At the r2SCAN level, Zr8Se3S [Imm2] shows a formation energy of -1.1 eV/atom.
According to r2SCAN, CsAuF6 [R-3m] has a formation energy of -1.7 eV/atom.
At the PET-MAD-S 1.6 (machine-learned potential) level, Zn5MgS2Se2Te2 [P1] shows a formation energy of -0.9 eV/atom.
According to HSE06, InTi3B [Pm-3m] has a formation energy of -0.5 eV/atom.
According to vdW-DF, AlZr2Sc [I-4m2] (remark: doubtful: it includes the strain energy of another functional's geometry) has a formation energy of -0.3 eV/atom.
According to r2SCAN, Rb2SBr6 [Fm-3m] has a formation energy of -1.1 eV/atom.
At the OFR2 level, W2TaMo2N5 [P3m1] shows a formation energy of -0.6 eV/atom.
At the SCAN level, Al2In4AsP5 [P3m1] shows a formation energy of -0.4 eV/atom.
At the mBEEF level, Al4In2AsSb5 [P3m1] shows a formation energy of -0.3 eV/atom.
According to MS1, Nb3Ru4Cu [I4/mmm] (remark: doubtful: it includes the strain energy of another functional's geometry) has a formation energy of -0.3 eV/atom.
According to PBEsol, TlNaCdO2 [C2/m] has a formation energy of -0.9 eV/atom.
At the r²SCAN+SOC level, AlLu2Si2 [Immm] shows a formation energy of -0.7 eV/atom.
According to PBEsol, Be3Hg2MgS6 [Cm] has a formation energy of -0.8 eV/atom.
According to r²SCAN+rVV10, AsSbOS2 [P4/nmm] (remark: doubtful: it includes the strain energy of another functional's geometry) has a formation energy of -0.4 eV/atom.
At the AM05 level, InAg2PdCo [P3m1] (remark: doubtful: it includes the strain energy of another functional's geometry) shows a formation energy of 0.2 eV/atom.
According to HSE06+D3(BJ), H2GaCl5 [P1] has a formation energy of -0.9 eV/atom.
According to PBEsol+D3, Ca4MgS5 [Immm] (remark: doubtful: it includes the strain energy of another functional's geometry) has a formation energy of -2.1 eV/atom.
Experiment gives MoCaO4 (I41/a) a formation enthalpy of -1541.4 kJ/mol, or -2.6626 eV/atom (single crystal, 298 K). At the r2SCAN level, MoCaO4 [I4_1/amd] shows a formation energy of -2.8 eV/atom.
At the optPBE-vdW level, W2P3 [P-6m2] shows a formation energy of -0.3 eV/atom.
According to SCAN+rVV10, SnZrC2 [P3m1] has a formation energy of 0.2 eV/atom.
According to HSE06, AuAgBa2As2 [P-6m2] has a formation energy of -1.0 eV/atom.
According to SG4, SrSF6 [C2/m] (remark: doubtful: it includes the strain energy of another functional's geometry) has a formation energy of -2.3 eV/atom.
Measurements on AlPd (phase not stated) find a formation enthalpy of -39 kcal/mol (298 K). At the PBEsol level, FeSi-type AlPd shows a formation energy of -0.9 eV/atom.
At the MS0 level, Ba4Pb2BiAsSb2 [Pm] (remark: doubtful: it includes the strain energy of another functional's geometry) shows a formation energy of -0.8 eV/atom.
At the WC level, Al2RuPd [Fm-3m] shows a formation energy of -0.8 eV/atom.
At the rSCAN level, Rh2Zr [Fd-3m] (remark: doubtful: it includes the strain energy of another functional's geometry) shows a formation energy of -0.6 eV/atom.
According to r²SCAN+D3(BJ), InGeTe3 [P-31m] has a formation energy of -0.3 eV/atom.
According to PET-MAD-S 1.6 (machine-learned potential), In7P2As2Sb3 [I-4m2] has a formation energy of -0.3 eV/atom.
At the PBEsol level, AlScBi2O6 [R-3] shows a formation energy of -2.3 eV/atom.
According to AM05, PbCa4Te5 [I4/mmm] (remark: doubtful: it includes the strain energy of another functional's geometry) has a formation energy of -1.4 eV/atom.
According to SevenNet-l3i5 (machine-learned potential), VPd2Pt [P4/mmm] has a formation energy of -0.3 eV/atom.
According to vdW-DF3-opt1, CuNbTiHf [P4mm] has a formation energy of 0.0 eV/atom.